According to r2SCAN+rVV10, monoclinic Rb2PbBr4 in C2/m has a calculated energy band gap of 3.27 eV.

At the PBEsol level, tetragonal Zr8CoNiGa2 in P422 shows a density of electronic states g(E) within roughly 0.4 eV on either side of the Fermi level of 1.268 states/eV per atom, a C11 of 174.0 GPa, a C12 of 104.4 GPa, a C13 of 91.80 GPa, a C33 of 150.4 GPa and a C44 of 14.67 GPa.